Computed values

Mo2Al3 [I4/mmm, No. 139], (001) plane strained biaxially by +2.4%, remaining dimensions unchanged | PET-MAD-S 1.6 (machine-learned potential) | energy relative to the unstrained cell 17.16 meV/atom | mean in-plane stress, positive in tension 7.171 GPa
BiP [R-3m], at 0.5 GPa | BEEF-vdW | volume 28.1 Å³/atom